Calculated properties

Crystal; Symmetry; System; Theory; Remark; Result
ordered MgTe₀.₂₅S₀.₂₅Se₀.₅; I4̄2m; -; r²SCAN+rVV10; -; excess enthalpy over a mechanical mixture of P4̄m2 Mg₂SSe and P4̄m2 Mg₂TeSe 2.034 meV/atom
ordered Mg₀.₅Zn₀.₅; Pmmn; (100) surface plane, 6.2 Å film; PBE; -; γ_surf 0.7 J m⁻²
TiSn3O8; Immm; Al substituting for Sn (site 2 of 2), 11.1% Al; PBE; -; "lattice parameter along the a axis 6.294 Å; unit-cell parameter b 6.708 Å; c 6.745 Å; average distance from the dopant site to its 6 nearest neighbors 1.968 Å; per-atom volume change ΔV/V0 -2.007 %"
PbSi₃; R3m; P_Si (next to 3 Pb and 1 Si), 1 in 21; revTPSS; doubtful; DOS near EF (about ±0.4 eV) 0.185 states/eV per atom
CaF2; Fm-3m; S substituting for F, 1 in 16; PBEsol; -; "net spin magnetic moment per cell 1 μB; maximum atom-resolved spin moment 0.559 μB"
LiO; P-62m; -; PBEsol; -; "lattice parameter along the a axis 5.325 Å; c 3.940 Å"
Ba₂NaAgCu₂O₄; P1̄; V_Ba⁰, 30-atom cell; PBE; -; "average outward movement of the atoms coordinating the defect site 0.298 Å; displacement d_max of the most displaced host atom 1.202 Å"
TiGeSi2O8; Immm; P substituting for O (next to 2 Si and 1 Ti), 1 in 24; HSE06; -; "calculated width of the largest electronic gap close to EF 1.063 eV; calculated HOMO-LUMO gap 1.063 eV; net spin magnetic moment per cell 1.003 μB; maximum atom-resolved spin moment 0.394 μB"